First-principles data

At the MACE-MPA-0 (machine-learned potential) level, ordered AlSb0.5P0.5 (R3m, No. 160) shows an enthalpy of formation of -0.32 eV per atom.
According to DFT-PBE, the (100) surface of PtAu5 (C2/m) (7.1 Å film) has a mean distance to the closest neighbouring atom of 2.889 angstrom, a slab thickness between the outermost nuclei of 4.790 angstrom and a shortest interatomic distance of 2.881 angstrom.